First-principles data

Q: What does GGA-PBEsol give for a monoclinic NiIrY2(100) slab (#11) (10.4 Å film)?
A: The specific surface energy is 1.0 J/m2.

Q: What does r²SCAN give for a monoclinic Ni2Pt6Nb(100) slab (#12) (22.0 Å film)?
A: The specific surface energy is 1.9 J/m2.

Q: What does r2SCAN+rVV10 give for a gamma-MnO2(001) slab (#12) (15.0 Å film) (remark: not the ground state)?
A: The specific surface energy is 1.2 J/m2.

Q: What does LDA give for the (100) surface of Co2NiAgAl4 (Cmmm) (15.1 Å film) (remark: doubtful: it includes the strain energy of another functional's geometry)?
A: The specific surface energy is 2.1 J/m2.

Q: What does HSE give for a triclinic Ni2Pd13(010) slab (#2) (12.6 Å film) (remark: doubtful: it includes the strain energy of another functional's geometry)?
A: The specific surface energy is 1.5 J/m2.

Task: estimate the vdW-DF-C09 result for an orthorhombic AgCa2N(001) slab (#63) (9.8 Å film).
Answer: specific surface energy 0.9 J/m2

Task: estimate the HISS result for an orthorhombic Rh2Mo(001) slab (#62) (12.3 Å film) (remark: doubtful: it includes the strain energy of another functional's geometry).
Answer: specific surface energy 3.1 J/m2

Task: estimate the HSE result for a hexagonal Cu5Au(10-10) slab (#189) (7.8 Å film) (remark: doubtful: it includes the strain energy of another functional's geometry).
Answer: specific surface energy 1.4 J/m2

Q: What does CHGNet 0.3.0 (machine-learned potential) give for a GdFeO3-type MnBiO3(100) slab (8.4 Å film)?
A: The specific surface energy is 0.3 J/m2.

Task: estimate the HISS result for a monoclinic Zr3Sr2O8(110) slab (#12) (16.9 Å film) (remark: doubtful: it includes the strain energy of another functional's geometry).
Answer: specific surface energy 1.1 J/m2

Q: What does GGA-PBEsol give for a tetragonal Nb2TiSi2(101) slab (#127) (9.2 Å film)?
A: The specific surface energy is 2.9 J/m2.

Task: estimate the GGA-PBEsol result for the (010) surface of Hf4CN (Cmmm) (11.3 Å film).
Answer: specific surface energy 2.3 J/m2